compound, case, theory, remark, Ru 3d5/2 core-electron binding energy (CEBE) from EF on a scale anchored to one measured line [eV], ruthenium 3d5/2 core-electron binding energy shift (ΔCEBE) from the same level in the substrate [eV], "Ru 3d5/2 core-level shift excluding final-state screening, relative to the same line of the substrate [eV]", final-state contribution to the Ru 3d5/2 core-level shift relative to the substrate peak [eV]
clean Ru(0001) surface, "surface Ru atom (bonded to H and 9 Ru, and to C of the adsorbate; 0.1 Å above the adsorbate-free surface's top heavy atom; one of 3 alike) beside reacted Mo(C6H6)2 (split into C12H10Mo (on Ru) and 2 × H (on Ru)), 0.99 nm⁻² coverage", r2SCAN ΔSCF on r2SCAN+rVV10 geometries, "its lab check passed, but had no case like this; other products may be lower", 279.82, -0.17, -0.19, 0.02